Simulation summary

r²SCAN+rVV10 run on Li-Ti co-doped wurtzite GaN with 2.08% Li and 4.17% Ti on the cation sites, stress-free, one quasi-random Ga45Ti2LiN48 cell finished: volume per cation site = 22.69 Å³, c/a ratio = 1.624, average internal structural parameter u = 0.3774
r²SCAN+rVV10 run on Ga₀.₇₅Sc₀.₂₅N (wurtzite), Gd content 4.17% of cation sites, stress-free, one quasi-random Ga34Sc12Gd2N48 cell finished: volume per cation site = 24.51 Å³, c/a ratio = 1.579, average internal structural parameter u = 0.3855
r²SCAN+rVV10 run on polar orthorhombic (Pca21) ZrO₂ with Ni on 6.25% of the cation sites and compensating vacancies on 3.12% of the O sites, stress-free, one quasi-random Zr30Ni2O62 cell, uniform polarization reversal with the polar and spacer layers swapping roles finished: average volume per cation in the transition-state structure = 33.80 Å³, theoretical E_g (at the transition state) = 2.26 eV
r²SCAN+rVV10 run on Ce-doped o-HfO₂ (Pca2₁) at 6.25% of the cation sites, with the dopants layered in successive adjacent cation planes perpendicular to b, stress-free, Hf30Ce2O64 cell finished: volume per cation site = 33.60 Å³, avg. polar displacement of anions vs. ideal fluorite lattice sites = 0.282 Å
r²SCAN+rVV10 run on antipolar orthorhombic Pbca ZrO₂ with a germanium cation fraction of 3.12%, stress-free, one quasi-random Zr31GeO64 cell finished: volume per cation site = 33.46 Å³
r²SCAN+rVV10 run on polar orthorhombic (Pca21) HfO₂ with B on 6.25% of the cation sites and compensating vacancies on 1.56% of the O sites, stress-free, one quasi-random Hf30B2O63 cell, uniform polarization reversal with the polar and spacer layers swapping roles (remark: the band's highest image may be no saddle; another path to the same state is lower) finished: average volume per cation in the transition-state structure = 35.43 Å³, theoretical E_g (at the transition state) = 4.62 eV
r²SCAN+rVV10 run on Al,Sc-codoped polar orthorhombic (Pca2_1) HfO₂ with Al on 6.25% and Sc on 6.25% of the cation sites and compensating vacancies on 3.12% of the O sites, stress-free, one quasi-random Hf28Al2Sc2O62 cell finished: volume per cation site = 32.79 Å³, avg. polar displacement of anions vs. ideal fluorite lattice sites = 0.208 Å
r²SCAN+rVV10 run on Al,Y-codoped polar orthorhombic (Pca2_1) Hf₀.₅Zr₀.₅O₂ with Al on 6.25% and Y on 6.25% of the cation sites and compensating vacancies on 3.12% of the O sites, stress-free, one quasi-random Hf14Zr14Al2Y2O62 cell, uniform polarization reversal with oxygen crossing the cation planes, through Pbcm finished: average volume per cation in the transition-state structure = 32.66 Å³, theoretical E_g (at the transition state) = 3.55 eV
r²SCAN+rVV10 run on antipolar orthorhombic (Pbca) ZrO2 with Gd on 3.12% of the cation sites, Ga on 3.12% of the cation sites and compensating vacancies on 1.56% of the O sites, stress-free, one quasi-random Zr30GdGaO63 cell finished: volume per cation site = 33.79 Å³
r²SCAN+rVV10 run on wurtzite AlN with B on 4.17% of the cation sites, (0001) film at -2% biaxial strain, one quasi-random Al46B2N48 cell, uniform polarization reversal through the layered hexagonal structure finished: average volume per cation in the transition-state structure = 18.35 Å³, lattice parameter ratio c/a of the transition-state structure = 1.537, theoretical E_g (at the transition state) = 4.36 eV
r²SCAN+rVV10 run on wurtzite AlN with In on 25% of the cation sites, with the dopants confined to every second basal plane, stress-free, Al36In12N48 cell, uniform polarization reversal through the layered hexagonal structure finished: average volume per cation in the transition-state structure = 22.15 Å³, lattice parameter ratio c/a of the transition-state structure = 1.296, theoretical E_g (at the transition state) = 2.35 eV
r²SCAN+rVV10 run on wurtzite GaN with Zn on 2.08% of the cation sites and O on 2.08% of the anion sites, stress-free, one quasi-random Ga47ZnN47O cell finished: volume per cation site = 22.64 Å³, c/a ratio = 1.629, average internal structural parameter u = 0.3767
r²SCAN+rVV10 run on tetragonal (P42/nmc) Hf0.5Zr0.5O2 with Mg on 3.12% of the cation sites and W on 3.12% of the cation sites, stress-free, one quasi-random Hf15Zr15MgWO64 cell finished: volume per cation site = 33.31 Å³
r²SCAN+rVV10 run on O-doped layered hexagonal AlN, held flat, with O on 6.25% of anion sites and 2.08% of cation sites vacant for compensation, stress-free, Al47N45O3 cell finished: volume per cation site = 19.31 Å³, c/a ratio = 1.253
r²SCAN+rVV10 run on layered hexagonal (held flat) AlN with Sc on 16.7% of the cation sites, clamped to the wurtzite phase's (0001) plane at -2% biaxial strain, one quasi-random Al40Sc8N48 cell finished: volume per cation site = 19.15 Å³, c/a ratio = 1.461, (σ_xx + σ_yy)/2 with z along the plane normal, tensile positive = -46.1 GPa
r²SCAN+rVV10 run on antipolar orthorhombic (Pbca) ZrO₂ doped with 6.25 cat.% Sc, charge-compensated by oxygen vacancies on 1.56% of the O sites, clamped to the polar phase's (111) plane at -3% biaxial strain, in its own lowest orientation, one quasi-random Zr30Sc2O63 cell finished: volume per cation site = 32.58 Å³, (σ_xx + σ_yy)/2 with z along the plane normal, tensile positive = -12.1 GPa